* freestanding ZrO2 membrane with (110) faces and 8 cation layers, derived from the polar oIII polymorph (Pca2_1), c as the polar axis, uptake of 5 H2O per surface in a 37 Å² cell: r2SCAN+rVV10 (remark: not checked against measurements) mean cation–OH bond distance for 3-fold coordinated OH at the surface 2.26 Å, average Bader charge on surface OH groups coordinated to 3 metal atoms -0.69 e, mean net charge (Bader) on surface H2O with no bonded cation neighbours -0.01 e, ⟨d_M–H2O⟩ for 1-coordinate surface H2O 2.22 Å, avg. H2O Bader charge (at the surface, bound to 1 cation) -0.01 e